First-principles data

compound  symmetry  case  theory  remark  result
monoclinic hafnium dioxide  -  complex of a scandium substitutional on hafnium and a carbon substitutional on oxygen, charge +1, spin 1, on the O site with 3 Hf at a mean 2.08 Å, about C1 symmetry, nucleus: O with 4 Hf at 2.16 to 2.29 Å, 2.65 Å from the atom with the most spin  PBEsol on HSE06 geometries  the ground state is unsure  isotropic ¹⁷O hyperfine constant A_iso -4.67 MHz; electron–nuclear dipolar coupling constant T for ¹⁷O (A∥ = A_iso + 2T) -2.17 MHz; eQV_zz/h at the ¹⁷O nucleus -0.79 MHz; net spin within the atom's Voronoi cell 0.033 electrons
magnesia  No. 225  complex of a scandium substitutional on magnesium and a boron substitutional on magnesium, charge +1, spin 1/2, about Cs symmetry, nucleus: O with 1 B at 1.53 Å and 5 Mg at 2.09 to 2.40 Å, 1.53 Å from the atom with the most spin, mean of 2 alike  HSE06  -  isotropic ¹⁷O hyperfine constant A_iso -58.7 MHz; electron–nuclear dipolar coupling constant T for ¹⁷O (A∥ = A_iso + 2T) -6.01 MHz; eQV_zz/h at the ¹⁷O nucleus -4.30 MHz; asymmetry of the EFG tensor 0.06; net spin within the atom's Voronoi cell 0.043 electrons; site-projected net spin of s character (PAW sphere) 0.006 electrons
monoclinic zirconium oxide  -  rhodium substitutional on zirconium, charge -2, spin 1/2, about C1 symmetry, nucleus: O with 3 Zr at 2.08 to 2.15 Å, 2.85 Å from the atom with the most spin  HSE06  this charge is never the stable one  isotropic ¹⁷O hyperfine constant A_iso -3.24 MHz; electron–nuclear dipolar coupling constant T for ¹⁷O (A∥ = A_iso + 2T) -0.99 MHz; eQV_zz/h at the ¹⁷O nucleus 2.10 MHz; asymmetry of the EFG tensor 0.39; net spin within the atom's Voronoi cell 0.005 electrons; integrated p spin density inside the atomic PAW sphere 0.003 electrons
sapphire (aluminium oxide)  -  complex of an yttrium substitutional on aluminum and a gallium substitutional on aluminum, charge -1, spin 1/2, about C1 symmetry, nucleus: O with 3 Al at 1.82 to 2.01 Å, 2.27 Å from the atom with the most spin  r2SCAN on HSE06 geometries  this charge is never the stable one; in a test radical the isotropic part was over 25% off the all-electron value  isotropic ¹⁷O hyperfine constant A_iso -79.6 MHz; electron–nuclear dipolar coupling constant T for ¹⁷O (A∥ = A_iso + 2T) -8.55 MHz
rutile GeO2  P42/mnm  Al on Ge's site next to Ga on Ge's site, charge -1, spin 1/2, about Cs symmetry, nucleus: O with 3 Ge at 1.89 to 1.90 Å, 2.64 Å from the atom with the most spin, mean of 2 alike  HSE06  -  isotropic ¹⁷O hyperfine constant A_iso -3.74 MHz; electron–nuclear dipolar coupling constant T for ¹⁷O (A∥ = A_iso + 2T) -4.81 MHz; eQV_zz/h at the ¹⁷O nucleus 7.74 MHz; asymmetry of the EFG tensor 0.15; net spin within the atom's Voronoi cell 0.024 electrons; site-projected net spin of s character (PAW sphere) 0.001 electrons
cubic yttrium(III) oxide  -  complex of a zirconium substitutional on yttrium and a silicon substitutional on yttrium, charge +1, spin 1/2, on the Y site with 6 O at a mean 2.28 Å and the Y site with 6 O at a mean 2.28 Å, about C1 symmetry, nucleus: O with 4 Y at 2.24 to 2.31 Å, 4.25 Å from the atom with the most spin  r2SCAN on HSE06 geometries  this charge is never the stable one; in a test radical the isotropic part was over 25% off the all-electron value  isotropic ¹⁷O hyperfine constant A_iso -12.6 MHz; electron–nuclear dipolar coupling constant T for ¹⁷O (A∥ = A_iso + 2T) -2.64 MHz
hafnium zirconate  No. 7  complex of a fluorine substitutional on oxygen and an aluminum substitutional on hafnium, polar orthorhombic phase, Hf and Zr in alternate (001) planes, charge +1, spin 1/2, on the O site with 2 Hf and 1 Zr at a mean 2.11 Å, about C1 symmetry, nucleus: O with 1 Al at 1.88 Å and 2 Zr at 2.05 to 2.22 Å, 2.65 Å from the atom with the most spin  r2SCAN on HSE06 geometries  a lower, rearranged state exists; in a test radical the isotropic part was over 25% off the all-electron value  isotropic ¹⁷O hyperfine constant A_iso -9.75 MHz; electron–nuclear dipolar coupling constant T for ¹⁷O (A∥ = A_iso + 2T) -8.25 MHz
zircon-type ZrSiO₄  -  complex of a nitrogen substitutional on oxygen and an aluminum substitutional on silicon, charge +3, spin 1/2, about C1 symmetry, nucleus: O with 1 Si at 1.63 Å and 2 Zr at 2.12 to 2.34 Å, 2.86 Å from the atom with the most spin  HSE06  -  isotropic ¹⁷O hyperfine constant A_iso -3.90 MHz; electron–nuclear dipolar coupling constant T for ¹⁷O (A∥ = A_iso + 2T) -1.82 MHz; eQV_zz/h at the ¹⁷O nucleus -2.99 MHz; asymmetry of the EFG tensor 0.85; net spin within the atom's Voronoi cell 0.010 electrons; site-projected net spin of s character (PAW sphere) 0.001 electrons
hexagonal La2O3  P-3m1  Fe on La's site, charge +1, spin 3, about Cs symmetry, nucleus: O with 1 Fe at 1.90 Å and 3 La at 2.49 to 2.67 Å, 1.9 Å from the atom with the most spin, mean of 2 alike  PBEsol on HSE06 geometries  not a gapped ground state in this method  isotropic ¹⁷O hyperfine constant A_iso -6.83 MHz; electron–nuclear dipolar coupling constant T for ¹⁷O (A∥ = A_iso + 2T) 1.25 MHz; net spin within the atom's Voronoi cell 0.301 electrons
β-gallia  -  cadmium substitutional on gallium, charge +1, spin 1, on the Ga site with 6 O at a mean 2.00 Å, about Cs symmetry, nucleus: O with 3 Ga at 1.89 to 2.13 Å and 1 Cd at 2.13 Å, 2.99 Å from the atom with the most spin  HSE06  -  isotropic ¹⁷O hyperfine constant A_iso -16.1 MHz; electron–nuclear dipolar coupling constant T for ¹⁷O (A∥ = A_iso + 2T) -22.0 MHz; net spin within the atom's Voronoi cell 0.264 electrons; site-projected net spin of s character (PAW sphere) 0.006 electrons; integrated p spin density inside the atomic PAW sphere 0.232 electrons
anatase (titania)  -  complex of a hydrogen interstitial defect and an yttrium substitutional on titanium, charge +1, spin 1/2, about Cs symmetry, nucleus: O with 3 Ti at 1.92 to 1.99 Å, 2.69 Å from the atom with the most spin, mean of 2 alike  HSE06  a lower, rearranged state exists  isotropic ¹⁷O hyperfine constant A_iso -9.48 MHz; electron–nuclear dipolar coupling constant T for ¹⁷O (A∥ = A_iso + 2T) -6.30 MHz; net spin within the atom's Voronoi cell 0.035 electrons; site-projected net spin of s character (PAW sphere) 0.001 electrons; integrated p spin density inside the atomic PAW sphere 0.032 electrons
wurtzite zinc(II) oxide  No. 186  palladium substitutional on zinc, charge -1, spin 1/2, about Cs symmetry, nucleus: O with 4 Zn at 1.96 to 1.99 Å, 3.25 Å from the atom with the most spin  DD-PBE0 on HSE06 geometries  -  isotropic ¹⁷O hyperfine constant A_iso -5.48 MHz; electron–nuclear dipolar coupling constant T for ¹⁷O (A∥ = A_iso + 2T) -1.27 MHz; eQV_zz/h at the ¹⁷O nucleus 0.28 MHz; net spin within the atom's Voronoi cell 0.008 electrons
quartz (silicon dioxide)  No. 154  complex of a tin substitutional on silicon and a sulfur substitutional on oxygen, charge +3, spin 1/2, about C1 symmetry, nucleus: O with 2 Si at 1.62 Å, 2.86 Å from the atom with the most spin  DD-PBE0 on HSE06 geometries  -  isotropic ¹⁷O hyperfine constant A_iso -14.4 MHz; electron–nuclear dipolar coupling constant T for ¹⁷O (A∥ = A_iso + 2T) -2.86 MHz; eQV_zz/h at the ¹⁷O nucleus -5.44 MHz; net spin within the atom's Voronoi cell 0.020 electrons
wurtzite aluminium nitride  No. 186  complex of an oxygen substitutional on nitrogen and a carbon substitutional on nitrogen, charge +1, spin 1/2, about C1 symmetry, nucleus: O with 4 Al at 1.93 to 1.96 Å, part of the defect, 3.13 Å from the atom with the most spin  HSE06  -  isotropic ¹⁷O hyperfine constant A_iso 1.76 MHz; electron–nuclear dipolar coupling constant T for ¹⁷O (A∥ = A_iso + 2T) -0.10 MHz; net spin within the atom's Voronoi cell -0.002 electrons; integrated p spin density inside the atomic PAW sphere -0.001 electrons
indium gallium zinc oxide  No. 10  osmium substitutional on gallium, Ga and Zn ordered in rows, charge 0, spin 3/2, about Cs symmetry, nucleus: O with 2 Ga at 1.87 to 2.14 Å and 2 Zn at 1.98 Å, 3.63 Å from the atom with the most spin  HSE06  -  isotropic ¹⁷O hyperfine constant A_iso -6.60 MHz; electron–nuclear dipolar coupling constant T for ¹⁷O (A∥ = A_iso + 2T) -0.82 MHz; eQV_zz/h at the ¹⁷O nucleus -2.48 MHz; asymmetry of the EFG tensor 0.85; net spin within the atom's Voronoi cell 0.017 electrons; site-projected net spin of s character (PAW sphere) 0.002 electrons
zircon-type hafnium orthosilicate  -  complex of a hydrogen interstitial defect and a boron substitutional on silicon, charge +1, spin 1/2, about C1 symmetry, nucleus: O with 1 B at 1.42 Å and 2 Hf at 2.15 to 2.22 Å, 2.49 Å from the atom with the most spin  HSE06  -  isotropic ¹⁷O hyperfine constant A_iso -4.06 MHz; electron–nuclear dipolar coupling constant T for ¹⁷O (A∥ = A_iso + 2T) -7.21 MHz; eQV_zz/h at the ¹⁷O nucleus -4.10 MHz; asymmetry of the EFG tensor 0.63; net spin within the atom's Voronoi cell 0.039 electrons; site-projected net spin of s character (PAW sphere) 0.001 electrons